- Cl grain boundary diffusion along the Σ9 (114)[11̄0] symmetric tilt boundary in fcc Cu: PBEsol (remark: the same calculation in r2SCAN missed its lab check) energy penalty for substitutional occupancy by Cl relative to its most stable state there 0.00 eV, E(Cl_Cu + V_Cu pair) − E(most stable Cl state there) 0.38 eV, E(Cl interstitial or interstitialcy) − E(most stable Cl state there) 0.81 eV